First-principles data

r²SCAN+rVV10 run on triclinic C8H14CdO12 (space group No. 2) finished: ΔHf = -0.86 eV per atom
r²SCAN+U run on tetragonal Tl3CuF6 (space group No. 139) finished: ΔHf = -1.89 eV per atom
r²SCAN+rVV10 run on triclinic C21H13NOS2 (space group No. 2) finished: ΔHf = 0.04 eV per atom
r²SCAN+rVV10 run on K6HBr5 (space group C2/m) finished: ΔHf = -1.68 eV per atom